First-principles data

| compound | symmetry | case | functional | remark | result |
|---|---|---|---|---|---|
| otherwise H-terminated Si(110) | - | band of the bend of SiH bonded to three Si (mixed with the bend of SiH bonded to Ge and two Si; one mode per cell) beside the reacting site before the step SiH2Cl2(g) → SiHCl2* + H* (at two bonded surface atoms (bare Ge and bare Ge)), 1.3 nm² surface cell | r2SCAN+rVV10 | - | harmonic frequency 638 cm^-1 |
| Ir(111) (clean) | - | band of the bend of CH bonded to two C and Ir (mixed with the skeletal bend at CH bonded to two C and Ir; the 6th highest in wavenumber of 6 such; one mode per cell) at the reacting site after the step Pt(MeCp)Me3 → Pt(MeCp)Me2* + Me*, 1.0 nm² surface cell | r2SCAN+rVV10 | such values missed their lab check in r2SCAN+rVV10; other bonds also changed, which the equation doesn't show; the product may have lower forms | harmonic frequency 610 cm^-1 |
| Ru(0001), with a quarter layer of O in hcp hollows (2×2) | - | band of the C-H stretch of CH2 bonded to C and two Ru (the lower in wavenumber of 2 such; one mode per cell) at the reacting site after the step ZnEt2 → ZnEt* + Et*, 1.0 nm² surface cell | r2SCAN+rVV10 | such values missed their lab check in r2SCAN+rVV10; the product may have lower forms | harmonic frequency 2769 cm^-1; 0→1 transition wavenumber (Morse oscillator estimate) 2634 cm^-1; harmonic wavenumber ν̃ of the deuterated analogue (D instead of H) 2025 cm^-1 |
| rhombohedral LaAlO3 | R-3c | N on O's site next to Si on Al's site, charge 0, C1 symmetry, local vibrational mode: the only one, mainly a stretch of Si-N | PBEsol at r2SCAN's lattice | its lab check passed, but had no case like this | harmonic vibrational frequency 843 cm^-1 |
| (101) surface of α-cristobalite SiO2 with 4.9 Q³ silanols/nm² | - | band of the O-H stretch of OH bonded to Hf (one mode per cell) at the reacting site after the step O-HfI3* + H2O → O-HfI2(OH)* + HI (earlier: HfI4 binds at O-H and loses I as HI), 1.6 nm² surface cell | PBEsol | such values missed their lab check in r2SCAN+rVV10; the product may have lower forms | harmonic frequency 3701 cm^-1 |
| amorphous InGaZnO4 with a surface OH density of 6.9 nm⁻² | - | band of the umbrella of CH3 bonded to C (mixed with the wag of CH2 bonded to C and N; 2 modes per cell) at the reacting site before the step O-SiH2(NEt2)* + H2O → O-SiH2(OH)* + HNEt2 (earlier: SiH2(NEt2)2 binds at O-H and loses NEt2 as HNEt2), 1.2 nm² surface cell | rev-vdW-DF2 | such values missed their lab check in r2SCAN+rVV10; one small patch, and a learned potential made the glass | intensity-weighted harmonic frequency ΣI_iω_i/ΣI_i 1357 cm^-1 |
| wurtzite GaN | P63mc | Mn on Ga's site next to Si on Ga's site, charge +1, Cs symmetry, local vibrational mode: the 4th highest of 8, mainly a stretch of N-Si | r²SCAN | may lie within the host's longitudinal optical band | harmonic vibrational frequency 766 cm^-1; ω_harm (defect ²⁸Si → ³⁰Si) 762 cm^-1; mode wavenumber in the harmonic approximation (one N 1.79 Å from the defect's Si labelled as ¹⁵N rather than ¹⁴N) 751 cm^-1 |
| hydroxylated (0001) face of La2O3 in the hexagonal phase with an areal density of 10.0 OH per nm² | - | band of the O-H stretch of hydrogen-bonded OH bonded to two La (one mode per cell) at the reacting site before the step O-H* + MoO2Cl2 → O-MoO2Cl* + HCl, 1.2 nm² surface cell | rev-vdW-DF2 | such values missed their lab check in r2SCAN+rVV10; one of several forms of this termination | harmonic frequency 3532 cm^-1 |
| β-Si3N4(0001) with 6.0 NH2/nm² and 6.0 NH/nm² | - | band of the symmetric N-H stretch of weakly hydrogen-bonded NH2 bonded to Si (3 modes per cell) at the reacting site before the step N-H* + RuCp2 → N-Ru(C5H5)* + CpH, 1.5 nm² surface cell | rev-vdW-DF2 | such values missed their lab check in r2SCAN+rVV10 | intensity-weighted harmonic frequency ΣI_iω_i/ΣI_i 3391 cm^-1 |
| sinoite (Si2N2O) | - | Al–vacancy defect pair (Al_{Si}–Va_{O}), charge -1, C1 symmetry, local vibrational mode: the 2nd highest of 2, mostly of atoms other than the defect's Al, in a phonon gap | HSE06 at r2SCAN's lattice | its lab check passed, but had no case like this | harmonic vibrational frequency 857 cm^-1 |
| Mo(110) (clean) | - | band of the umbrella of CH3 bonded to Mo and Si (mixed with the antisymmetric deformation of CH3 bonded to Mo and Si; 2 modes per cell) at the reacting site before the step F* + SiMe3* → SiMe3F (earlier: SiMe3F dissociates at its bond to F), 1.1 nm² surface cell | rev-vdW-DF2 | such values missed their lab check in r2SCAN+rVV10 | intensity-weighted harmonic frequency ΣI_iω_i/ΣI_i 1304 cm^-1 |
| ferroelectric orthorhombic HfO2 | - | N–Si defect pair (N_{O}–Si_{Hf}), charge +3, at a 3-fold site of O, C1 symmetry, local vibrational mode: the highest of 2 | r²SCAN | its lab check passed, but had no case like this | harmonic vibrational frequency 958 cm^-1; harmonic frequency ω with nitrogen-15 substituted for the defect's nitrogen-14 atom 938 cm^-1; ω_harm (defect ²⁸Si → ³⁰Si) 956 cm^-1 |
| hydroxylated m-ZrO2(001) with 7.5 bridging OH/nm² | - | band of the rock of CH3 bonded to Si (mixed with the antisymmetric Si-C stretch of CH3 bonded to Si; bend of OH bonded to two Zr; the 3rd highest in wavenumber of 3 such; 2 modes per cell) at the reacting site after the step O-H* + SiMe3(NMe2) → O-SiMe3* + HNMe2, 1.1 nm² surface cell | PBEsol | such values missed their lab check in r2SCAN+rVV10; the product may have lower forms | intensity-weighted harmonic frequency ΣI_iω_i/ΣI_i 697 cm^-1 |
| bare Rh(111) | - | band of the antisymmetric Rh-O stretch of O bonded to C and three Rh (mixed with the skeletal bend at Rh bonded to O and 9 Rh; the higher in wavenumber of 2 such; one mode per cell) at the reacting site before the step OMe* + H* → MeOH (earlier: MeOH dissociates at a bond to H), 1.0 nm² cell | rev-vdW-DF2 | such values missed their lab check in r2SCAN+rVV10 | harmonic frequency 344 cm^-1 |
| alpha-Al2O3 | R-3c | C on Al's site next to C on O's site, charge 0, C1 symmetry, local vibrational mode: the 2nd highest of 3 | RPBE at r2SCAN's lattice | its lab check passed, but had no case like this | harmonic vibrational frequency 1073 cm^-1 |
| diamond-cubic Ge | Fd-3m | Al on Ge's site next to As on Ge's site, at the measured lattice, charge 0, C3v symmetry, local vibrational mode: the 2nd highest of 2, mainly a stretch of As-Al | r²SCAN | - | harmonic vibrational frequency 347 cm^-1; ω_harm (64-site cell, 1 k-point) 347 cm^-1 |
| InP | - | Be–vacancy defect pair (Be_{In}–Va_{P}), charge 0, Cs symmetry, local vibrational mode: the 6th highest of 9, mostly of atoms other than the defect's Be, in a phonon gap | r²SCAN | its lab check passed, but had no case like this | harmonic vibrational frequency 276 cm^-1 |
| ZnTe | - | Al–H defect pair (Al_{Zn}–H_{i}), charge 0, C3v symmetry, local vibrational mode: the 3rd highest of 3, 2-fold degenerate | RPBE at r2SCAN's lattice | - | ω_harm (64-site cell, 1 k-point) 313 cm^-1 |
| Si0.5Ge0.5(100) with OH at each dimer's Si site and H at its Ge site, arranged on alternate sides of the dimer row | - | band of the antisymmetric Hf-N stretch of N bonded to two C and Hf (mixed with the rock of CH3 bonded to N; symmetric N-C stretch of CH3 bonded to N; 2 modes per cell) at the reacting site after the step O-H* + Hf(NMe2)4 → O-Hf(NMe2)3* + HNMe2, 1.2 nm² surface cell | r2SCAN+rVV10 | one random arrangement of the alloy; the product may have lower forms | intensity-weighted harmonic frequency ΣI_iω_i/ΣI_i 542 cm^-1; harmonic wavenumber ν̃ of the deuterated analogue (D instead of H) 482 cm^-1 |
| zircon-type HfSiO4 | - | N–P defect pair (N_{O}–P_{Si}), charge +1, Cs symmetry, local vibrational mode: the only one | RPBE at r2SCAN's lattice | its lab check passed, but had no case like this; may lie within the host's longitudinal optical band | harmonic vibrational frequency 1114 cm^-1 |
| 4H-SiC | P63mc | interstitial C next to interstitial O, 4H polytype, charge -2, C1 symmetry, local vibrational mode: the 3rd highest of 4 found about its light atoms, mainly a stretch of C-O | PBEsol at r2SCAN's lattice | may lie within the host's longitudinal optical band | harmonic vibrational frequency 1005 cm^-1 |
| cubic Y2O3 | Ia-3 | Al–Hf defect pair (Al_{Y}–Hf_{Y}), charge -1, C1 symmetry, local vibrational mode: the 2nd highest of 2 found about its light atoms, mainly a stretch of O-Al | r²SCAN | its lab check passed, but had no case like this | harmonic vibrational frequency 686 cm^-1; ω_harm (¹⁶O→¹⁸O, one O at 1.78 Å from defect Al) 663 cm^-1 |
| zinc-blende ZnS | F-43m | Al on Zn's site next to Na on Zn's site, charge 0, Cs symmetry, local vibrational mode: the 2nd highest of 5 found about its light atoms, mainly a stretch of S-Al | HSE06 at r2SCAN's lattice | the defect has a further local mode, which wasn't calculated | ω_harm (64-site cell, 1 k-point) 441 cm^-1 |